DFT results

Formula; Symmetry; Case; Method; Remark; Result
beta-Mg2P2O7; -; -; HSE06; -; calculated band gap 7.46 eV
RuGa; Immm, no. 71; -; PBEsol; -; bulk modulus 207 GPa
WIrCo2; Cmcm; +1.6% biaxial strain in the (010) plane; r²SCAN-L; -; magnetic moment 0.30 μB per atom
C10H8I2N2Pt; C2/c; at 1 GPa; HSE06+D3; doubtful; electron effective mass 2.34 electron masses